Calculated properties

formula, symmetry, case, functional, remark, result
"Ru/Si-terminated CsCl-type RuSi(110) precovered with 8.2 Cl per nm², with SiH4 adsorbed", -, surface cell area 0.97 nm², rev-vdW-DF2, the surface itself rearranges; the layer has a lower arrangement that the search missed; the search may have missed a lower arrangement of the layer, "adsorbate net charge from Bader charge analysis 0.18 e; work function change upon adsorption, ΔΦ -0.30 eV; highest adsorbate normal-mode frequency (harmonic approximation) 2212 cm^-1"
low quartz (SiO2), -, "B interstitial, overall spin moment 1 μB when the defect charge is +2, 0 μB when it is +1, metastable arrangement when it is +1", r²SCAN, one charge is never the lowest (negative U), mass-weighted displacement ΔQ between charge states +2 and +1 6.64 amu^½ Å; maximum atomic displacement between charge states +2 and +1 0.74 angstrom
amorphous phase of In-Ga-Zn-O with 2:3:1 cation stoichiometry, -, "O atom (bonded to 3 Ga; 3.60 Å from the defect) at interstitial H (charge +1; as a hydroxyl; nearest metals Ga at 2.5 Å, Ga at 2.6 Å, Ga at 2.6 Å, Zn at 2.7 Å and In at 2.8 Å)", HSE06 on r²SCAN geometries, such values missed their lab check; a learned potential made the glass, ¹⁷O NMR quadrupolar coupling parameter C_Q 4.59 MHz
the aqueous cleavage of the Mo-O bond of MoO2(OH)-OMoO2OH (a cluster model of MoO3) by HF, -, "6 further explicit waters, etchant at 1 mol/L, an alternative to the lowest path found, a path on which the metal first binds the new group", ωB97M-V/SMD//B3LYP-D4, "this method missed its lab check; the metal has fewer neighbors than in many solids, so may react far more easily than its film; the metal may hold too few waters; ωB97M-V's barriers on metals are below measured ones; forms with a further bridge, which can be much lower, were left out", Gibbs free energy barrier at 25 °C (largest rise from the reactants or any preceding minimum) 55.3 kJ mol⁻¹
the reaction Ir(CH2CHCHCH2)(Cp)* → Ir(cyclo[CCHCHCHCH])(CH2CHCHCH2)* + H* on Ir(211) precovered with 5.5 H per nm², -, 1.82 nm² cell, RPBE//rev-vdW-DF2, -, "E_a from the adsorbed reactant 1.38 eV; apparent activation energy relative to the gas-phase reactant 0.20 eV; change in transition-state energy from the clean surface, with both energies relative to the gas 1.69 eV"
gaseous Ru(CO)(tBu-dad), -, "name: carbonyl(1,4-di-tert-butyl-1,4-diazabutadiene)ruthenium", ωB97M-V//ωB97X-D3(BJ), not checked against measurements, negative-ion vertical detachment energy 1.44 eV
bare monoclinic HfO2(-111), -, "reaction SiMe2(NMe2)2 → SiMe2(NMe2)* + NMe2* (dissociative adsorption), 1.31 nm² surface cell", RPBE//r²SCAN+rVV10, r2SCAN+rVV10 missed its lab check on barriers, "activation energy (largest minimum-to-saddle rise) 0.59 eV; backward barrier, largest climb from a minimum to a saddle 0.26 eV"
cubic BAs, F-43m, "C on As's site next to a vacancy of B, in its lowest form at each charge", HSE, the spin is unsure; not checked against measurements, "lowest eigenvalue of the elastic dipole tensor in charge state -1, with the Fermi level at the VBM (positive for lattice expansion) -16.5 eV; middle eigenvalue of the elastic dipole tensor, charge state -1, E_F at the valence band maximum (positive for lattice expansion) -16.5 eV; P_1 in the -1 charge state for E_F = E_v (elastic dipole principal values ordered P_1 ≥ P_2 ≥ P_3, positive for dilatation of the crystal) -0.3 eV"
"SiH3-SiH3 + H2O in water, Si-Si bond cleavage (cluster model of silicon)", -, "pure water, 2 explicit water molecules added, direct reaction, no adduct formed", DLPNO-CCSD(T)/CBS//B3LYP-D4 plus ωB97M-V/SMD solvation, this method missed its lab check, "G_rel of the reactant complex (RC) at 25 °C, with the infinitely separated reactants set to zero 24.0 kJ mol⁻¹; TS ΔG relative to infinitely separated reactants, Si-O bond formation, Si-Si bond cleavage and H transfer, 25 °C 160.6 kJ mol⁻¹; Gibbs free energy change from the separated reactants to the product complex at 25 °C -49.9 kJ mol⁻¹"
cubic InAs, "F-43m, no. 216", "vanadium dopant on an In site, neutral defect with 2 unpaired electrons", HSE, -, on-site IFC of V (isotropic) 10.0 eV/Å²
Ta diffusion along the [1-210] symmetric tilt boundary with a (10-12) boundary plane in hcp Ru, -, -, r²SCAN, this method missed its lab check, E_segr vs the solute in its ground-state site in bulk Ru (<0 = bound) -0.51 eV
"hydroxylated anatase TiO2(001), with 4.7 terminal OH per nm²", -, "reaction O-H* + O-Ti(NEtMe)3* → (O)2Ti(NEtMe)2* + HNEtMe (later ligand exchange; following O-H* + Ti(NEtMe)4 → O-Ti(NEtMe)3* + HNEtMe; the grafted Ti is bonded to one O of the surface), 1.28 nm² cell", RPBE//r²SCAN+rVV10, not checked against measurements; may be largely strain; the starting surface has a lower form, reaction energy ΔE_r to the isolated products -0.82 eV; energy of reaction to the adsorbed products (desorption not included) 0.06 eV; desorption energy of the gas-phase product -0.88 eV
amorphous phase of In-Ga-Zn-O with 3:2:1 cation stoichiometry, -, "In atom (bonded to 6 O; 3.25 Å from the defect) at interstitial H (charge -1; as a hydroxyl; nearest metals Ga at 2.3 Å, Ga at 2.5 Å, In at 2.6 Å, In at 3.1 Å and In at 3.2 Å)", r²SCAN, "not checked against measurements; a learned potential made the glass; metals trap two of the electrons, and in HSE06 such forms are almost never as stable as charge +1; includes a lasting rearrangement of the glass; without the cell's charged background, about 0.2 eV higher per unit of positive charge; with the core hole its sign may differ", "In 1s binding energy shift without final-state effects, relative to the In average in the defect-free film 0.08 eV; initial-state chemical shift of the In 1s XPS binding energy from the same atom's defect-free value -0.02 eV"
HfZrO4, Pc, "Si on Hf's site next to Si on Hf's site, polar orthorhombic phase, Hf and Zr in alternate (001) planes, charge +1, spin 1/2, about C1 symmetry, nucleus: O with 1 Si at 1.75 Å and 2 Zr at 2.18 to 2.32 Å, 2.21 Å from the atom with the most spin", r²SCAN on HSE06 geometries, "a lower, rearranged state exists", quadrupolar coupling constant χ of oxygen-17 -2.77 MHz; local spin population from Voronoi analysis 0.258 electrons
Si3N4, "P31c, no. 159", "α-Si3N4-type, uniaxial tension along [10-10], other stresses relaxed", r²SCAN, -, Si-N bond length (most elongated bond of this type) under a tensile strain of 12.5% 1.891 angstrom; Si-N bond length (most elongated bond of this type) under a tensile strain of 15% 1.952 angstrom; Si-N bond length (most elongated bond of this type) under a tensile strain of 17.5% 2.073 angstrom; Si-N bond length (most elongated bond of this type) under a tensile strain of 18.8% 2.193 angstrom
ScN, "Fm-3m, no. 225", [111] tensile deformation with full transverse and shear relaxation, RPBE, -, true stress σ at a tensile strain of 1% 3.75 GPa; true stress σ at a tensile strain of 2.5% 9.42 GPa; true stress σ at a tensile strain of 5% 18.7 GPa; true stress σ at a tensile strain of 7.5% 27.5 GPa
aqueous oxidation of the Si-P bond of SiH2(OH)-PH2 (a cluster model of phosphorus-doped silicon) by H2O2 with HCl, -, "3 extra waters included explicitly, relative to the preassociated etchant at 1 M, multistep oxidation path", ωB97M-V/C-PCM//B3LYP-D4, this method missed its lab check; the change with temperature is unreliable, "log₁₀(k_TST/s⁻¹) per bond (80 °C, [preassociated etchant] = 1 M) -3.1"
rhombohedral LaAlO3, -, "Ca dopant on a La site, minimum-energy configuration at every charge state", HSE, not checked against measurements, (1+/0) thermodynamic transition level above the valence band edge 0.13 eV
hydrogen interstitial defect in amorphous In-Hf-Zn oxide of metal composition In:Hf:Zn = 3:1:2, -, "N = 145 atoms, sample 5, E_F − E_CBM = 0, with respect to ½H2", DD-PBE0, a learned potential made the glass; not checked against measurements, "site-minimum formation energy, charge +1 -0.41 eV; lowest formation energy over sites at charge -1, considering only hydride configurations at -1 0.19 eV"
InGaZnO4, "P2/m, no. 10", "O-site vacancy, Ga and Zn ordered in rows, charge +1, spin 1/2, on the O site with 3 In and 1 Zn at a mean 2.12 Å, about Cs symmetry, nucleus: Ga with 5 O at 1.86 to 2.13 Å, 3.59 Å from the atom with the most spin, mean of 2 alike", DD-PBE0 on HSE06 geometries, this charge is never the stable one; the isotropic part lacks core polarization, ⁶⁹Ga isotropic hyperfine coupling 49.9 MHz; ⁶⁹Ga anisotropic hyperfine parameter b (A∥ = a + 2b) 1.40 MHz
4H-SiC(0001) with 1 ML of OH atop the surface Si atoms, -, "band of the bend of OH bonded to Hf and Si (mixed with the rock of CH3 bonded to N; the lower in wavenumber of 2 such; one mode per cell) at the reacting site after the step O-H* + Hf(NMe2)4 → O-Hf(NMe2)3* + HNMe2, cell area 1.0 nm²", rev-vdW-DF2, an idealized termination; the product may have lower forms, vibrational frequency in the harmonic approximation 1072 cm^-1
hydroxylated α-Al2O3(0001) surface with 5.1 terminal and 5.1 bridging OH groups per nm², -, "C atom (in C9H24HfN3; bonded to 3 H and C; one of 3 alike) of the adsorbed product of the step O-H* + Hf(NEtMe)4 → O-Hf(NEtMe)3* + HNEtMe, coverage = 0.73/nm2", PBEsol ΔSCF on r²SCAN+rVV10 geometries, "its lab check passed, but had no case like this; the product may have lower forms", "C 1s binding energy (referenced to the vacuum level of the adsorbate-free surface, calibrated to one measured line) 289.64 eV"
C substituting for Si near the interface of nitrided SiO2 with 4H-SiC(11-20), -, "0.9 Å into the 4H-SiC from interface 1, at a site bonded to 1 C + 2 N + 1 O", HISS, one site in one model; the same calculation in HSE06 missed its lab check, defect level (+1/0) above E_V of 4H-SiC 0.33 eV; defect level (0/-1) above E_V of 4H-SiC 3.66 eV
α-BeO, -, "defect pair of a Li dopant on a Be site and an O-site vacancy, charge +1, atom: Li with 3 O at 1.77 to 1.80 Å, part of the defect", r²SCAN ΔSCF, "such values missed their lab check, which had only other elements", ΔE_B(Li 1s) relative to Li_Be (q = -1) 2.41 eV; initial-state contribution to the Li 1s core-level shift relative to substitutional Li on the Be site in charge state -1 2.23 eV; final-state contribution to the Li 1s core-level shift relative to Li on the Be site in charge state -1 0.18 eV